Simulation summary

compound; space group; case; method; 248 nm extinction ratio as a wire-grid polarizer [dB]; wire grid polarizer transmission (248 nm) [%]
Ba2BiAlTe3Se2; P21/c; -; Meep, on r2SCAN with the gap of HSE06; 48.8; 40
alpha-NaFeO2-type SrHfN2; -; -; Meep, on r2SCAN with the gap of HSE06; 23.3; 49
manganese titanium nitride MnTiN2; I-42d, tetragonal; -; Meep, on r2SCAN with the gap of HSE06; 24.1; 45
BaPbNbVO6; F-43m, cubic; -; Meep, on r2SCAN; 41.9; 36
magnesium ruthenium oxide MgRu2O8; P1, triclinic; -; Meep, on r2SCAN with the gap of HSE06; 12.6; 57
CdV2O6; Pbcn; gap: G0W0, wavelength: 248, period: 100, width: 30, height: 150; Meep, on r2SCAN+U with the gap of G₀W₀@r2SCAN; 48.0; 40
Hf4AsN4Cl2; R-3m, rhombohedral; gap: HSE06, wavelength: 248, period: 100, width: 30, height: 150; Meep, on r2SCAN+rVV10; 40.3; 42
Mo4O11F; Pc, monoclinic; gap: HSE06, wavelength: 248, period: 100, width: 30, height: 150; Meep, on r2SCAN+U with the gap of HSE06; 34.3; 44
Mg2GeTe4; I-42m; -; Meep, on r2SCAN with the gap of HSE06; 45.4; 37
CdZr4N6; C2/m; gap: HSE06, wavelength: 248, period: 100, width: 30, height: 150; Meep, on PBEsol with the gap of HSE06; 44.9; 38
Cu4Si2SeS5; P1, triclinic; gap: own, wavelength: 248, period: 100, width: 30, height: 150; Meep, on r2SCAN; 27.4; 46
Zr5Ta2Nb5O5N15; Cm; -; Meep, on r2SCAN with the gap of HSE06; 57.2; 40
rubidium magnesium telluride Rb2Mg3Te4; Ibam, orthorhombic; -; Meep, on r2SCAN+rVV10 with the gap of HSE06; 44.2; 34
Co3RuBe4; Fmm2; gap: HSE06, wavelength: 248, period: 100, width: 30, height: 150; Meep, on r2SCAN; 19.7; 43
lead zirconium oxide Pb6ZrO8; I4/mmm, tetragonal; -; Meep, on r2SCAN with the gap of HSE06; 48.8; 39